First-principles data

r²SCAN on HSE06 geometries predicts that a mercury substitutional (Hg$_{\mathrm{Ge}}$) in germanium (at the measured lattice, charge 0, spin 1, about C3v symmetry, nucleus: Ge with 4 Ge at 2.44 to 2.45 Å, 6.24 Å from the atom with the most spin, mean of 3 alike) (remark: the ground state is unsure; probably depends on the cell's size; sensitive to the k-mesh; the isotropic part lacks core polarization) has an isotropic ⁷³Ge hyperfine coupling a of -1.79 MHz and an axial ⁷³Ge hyperfine coupling b (A∥ = a + 2b) of -0.68 MHz. DD-PBE0 on HSE06 geometries predicts that a silicon–gallium defect pair (Si$_{\mathrm{Ge}}$–Ga$_{\mathrm{Ge}}$) in argutite (germanium dioxide) (charge 0, spin 1/2, about Cs symmetry, nucleus: Ge with 6 O at 1.83 to 2.05 Å, 2.05 Å from the atom with the most spin) (remark: the isotropic part lacks core polarization) has an isotropic ⁷³Ge hyperfine coupling a of 4.25 MHz and an axial ⁷³Ge hyperfine coupling b (A∥ = a + 2b) of 0.16 MHz.